Calculated properties

La₃Zn₂Al [P4/mmm], (110) facet, 13.0 Å film by PET-OMat-S (machine-learned potential) => E_surf 0.70 J/m^2
YTe₂ [P4/nmm], (100) facet, 15.3 Å film by hybrid DFT (HSE06) (remark: doubtful: it includes the strain energy of another functional's geometry) => E_surf 0.40 J/m^2
Cd3SnSe4 [I-42m], (100) surface, 9.4 Å film by N12 (remark: doubtful: it includes the strain energy of another functional's geometry) => E_surf 0.52 J/m^2
Fe2GeO5 [Cmcm], (010) surface, 9.8 Å film by DFT (r2SCAN) => E_surf 1.09 J/m^2
CsNaPH [P3m1], (11-20) facet, 15.2 Å film by DFT (r2SCAN) => E_surf 0.35 J/m^2
ordered In₀.₅Ga₀.₅Sb [Pmn2₁], (110) facet, 8.7 Å film by hybrid DFT (HSE06) (remark: doubtful: it includes the strain energy of another functional's geometry) => E_surf 0.60 J/m^2
MgCu₂O₃ [Pmmn], (010) facet, 4.7 Å film by PET-OMat-S (machine-learned potential) => E_surf 1.36 J/m^2
La2Rh2In3 [C2/m], (100) surface, 14.1 Å film by DFT (r2SCAN) => E_surf 0.96 J/m^2